Within PBE0-D3(BJ)//ωB97X-D3(BJ), the gas-phase ligand-exchange reaction TaBr5 + SiCl4 → TaBr4Cl + SiBrCl3 (remark: not checked against measurements) is found to have an activation enthalpy at 298 K (from separated reactants, singlet path) of 83.4 kJ/mol.

Within PBE0-D3(BJ), the gas-phase reaction SiH3(NC4H8) → SiH2 + pyrrolidine (NC4H8: pyrrolidino) (remark: not checked against measurements; the saddle lies below the separated products) is found to have an activation enthalpy at 298 K (one step) of 260.4 kJ/mol and an activation entropy at 298 K and 1 bar (one step) of 1 J/(mol K).

the gas-phase oxidative addition of H2O to RhCl(PF3) to form RhH(OH)Cl(PF3) was studied in r²SCAN-D4//ωB97X-D3(BJ) (remark: the same calculation in ωB97M-V missed its lab check on activation energies), where its activation enthalpy at 298 K (from separated reactants, triplet path) equals 87.2 kJ/mol.

the gas-phase reaction Hf(CH3O)(MeCp)2(CH3) + SiH(NH2)3 → HfH(CH3O)(MeCp)2 + Si(CH3)(NH2)3 (second reactant: a molecular model of a hydride on nitride; surface modeled: silicon nitride) was studied in ωB97M-V//ωB97X-D3(BJ) (remark: not checked against measurements), where its activation enthalpy at 298 K (from separated reactants, singlet path) equals 90.5 kJ/mol.

the gas-phase reaction Se(OEt)2 + NH3 → Se(NH2)(OEt) + EtOH was studied in ωB97M-V//PBE0-D3(BJ) (remark: not checked against measurements; the barrier from the reactants' complex may be much higher), where its activation enthalpy at 298 K (one step, from separated reactants) equals 137.5 kJ/mol, its Gibbs energy of activation at 298 K and 1 bar (one step, from separated reactants) equals 184 kJ/mol, its Gibbs energy of activation at 500 K and 1 bar (one step, from separated reactants) equals 216 kJ/mol and its Gibbs energy of activation at 700 K and 1 bar (one step, from separated reactants) equals 247 kJ/mol.

the gas-phase oxidative addition of N2H4 to RhCl(PF3)2 to form Rh(NH2)2Cl(PF3)2 was studied in r²SCAN-D4//ωB97X-D3(BJ) (remark: the same calculation in ωB97M-V missed its lab check on activation energies; spin-contaminated), where its activation enthalpy at 298 K (from separated reactants, singlet path) equals 7.0 kJ/mol.

Within CCSD(T)//PBE0-D3(BJ), the gas-phase reaction Zr(vinyl)(NMe2)3 → ZrH(NMe2)3 + C2H2 (remark: not checked against measurements) is found to have an activation enthalpy at 298 K (one step) of 185.5 kJ/mol.

Within CCSD(T)//PBE0-D3(BJ), the gas-phase reaction B(OEt)3 + H2S → B(OEt)2(SH) + EtOH (remark: not checked against measurements; the barrier from the reactants' complex may be much higher) is found to have an activation enthalpy at 298 K (one step, from separated reactants) of 119.9 kJ/mol.